Simulation summary

bare W(110) surface, ordered monolayer of the amine C6H7N (R-NH2 → RNH2*, R = phenyl), 4.04 × 10¹⁴ molecules/cm², 2 per cell by r2SCAN+rVV10 on rev-vdW-DF2 geometries (remark: this kind of calculation missed its lab check; such changes were mostly too negative) -> change in work function on coating -2.29 eV
gas-phase dissociation BHMeCl → BHCl + CH3 by PBE0-D3(BJ)//ωB97X-D3(BJ) (remark: not checked against measurements) -> bond dissociation energy at 0 K 4.41 eV
Cu [Fm-3m], F interstitial (F_i), lowest-energy site, F coordinated by 6 Cu by r2SCAN -> vibrational energy ħω of F in the fixed host (lowest of three modes) 39 meV, vibrational energy ħω of F in the fixed host (middle of three modes) 39 meV, vibrational energy ħω of F in the fixed host (highest of three modes) 39 meV
HCl* + * → Cl* + H* on Si-terminated CoSi2(111), with * a surface site by harmonic transition-state theory on rev-vdW-DF2 (remark: this method missed its lab check on barriers) -> log10 of the forward rate constant in s⁻¹ (200 °C) 10.7, log10 of the forward rate constant in s⁻¹ (300 °C) 10.9, log10 of the forward rate constant in s⁻¹ (400 °C) 11.1, log10 of the backward rate constant in s⁻¹ (300 °C, per site at unit coverages) 3.0, log10 of the reaction probability per collision from the gas (300 °C) -1.3
pristine am-InGaZnO4 surface, surface Zn atom (bonded to 3 O, and to N of the adsorbate; 1.6 Å below the adsorbate-free surface's top heavy atom) beside reacted ZrCp(NMe2)3 (split into C9H17N2Zr (on O and Zn) and C2H6N (on Ga)), adsorbate coverage of 0.86 per nm² by r2SCAN ΔSCF on r2SCAN+rVV10 geometries (remark: its lab check passed, but had no case like this; one small patch, and a learned potential made the glass; its calibration, in a metal, may not carry over; other products may be lower) -> core-level Zn 2p3/2 binding energy (from the vacuum level of the adsorbate-free surface, calibrated to one measured line) 1027.08 eV
Si(111) whose top-layer Si atoms each carry one H, etch step (*Si)GeI3 + H(g) → *Si• + GeHI3(g) (H• breaking the last Ge-Si back bond, from the Ge side), 1.15 nm² surface cell by RPBE//r2SCAN+rVV10 (remark: r2SCAN+rVV10 missed its lab check on barriers; semilocal DFT tends to lower or remove radicals' barriers) -> activation barrier (from the adsorbed state) 0.19 eV, transition-state energy (relative to the separated reactants) 0.28 eV
amorphous SiO2 with 4.1×10¹⁴ F atoms/cm², etch step (*O)2SiF2 + Cl(g) → (*O)SiClF2 + *O• (Cl• breaking the Si-O back bond, from the Si side; once the site has reacted with 1 HF), starting geometry around one Si atom: Si-F bonds of 1.56 and 1.57 Å, Si-O bonds of 1.60 and 1.60 Å, in a cell of 1.45 nm² by transition-state theory on RPBE//r2SCAN+rVV10 (remark: r2SCAN+rVV10 missed its lab check on barriers; one patch of a glass that a learned potential made; one site of one small amorphous model; semilocal DFT tends to lower or remove radicals' barriers; the surface is metastable, as it has a lower form; without the halogen atom's spin-orbit coupling) -> log10 of the rate of crossing the barrier in s⁻¹ (from the gas at 1 Torr, per free site, 25 °C) -18.0, log10 of the rate of crossing the barrier in s⁻¹ (from the gas at 1 Torr, per free site, 250 °C) -8.7, log10 of the rate of crossing the barrier in s⁻¹ (from the gas at 1 Torr, per free site, 600 °C) -3.7
doubly H-occupied O vacancy in amorphous indium gallium zinc oxide (In:Ga:Zn = 2:3:1), averaged over sites by DD-PBE0 (remark: a learned potential made the glass; not checked against measurements) -> transition level below conduction band (+2/0) -0.07 eV, transition level below conduction band (+2/0, after any downhill hop at each charge) -0.05 eV